r²SCAN predicts that rhombohedral Sc4Fe2PdHg (space group R-3m, No. 166) has a crystal density of 6.93 g/cm^3, an energy above the lowest-energy combination of other phases of 189 meV per atom, an energy of cohesion of 4.01 eV atom⁻¹ and a total DOS at the Fermi energy of 0.71 per eV per atom. r²SCAN gives trigonal KCo3O6 (space group P-31m, No. 162) a crystal density of 4.00 g/cm^3 and an energy of cohesion of 4.58 eV atom⁻¹. r²SCAN+U gives monoclinic Mn2SnO6 (space group C2/m, No. 12) a crystal density of 5.50 g/cm^3. GGA-PBE gives barium monoferrite (BaFe2S4) a crystal density of 4.04 g/cm^3, an energy above the lowest-energy combination of other phases of 21 meV per atom and an energy of cohesion of 4.39 eV atom⁻¹.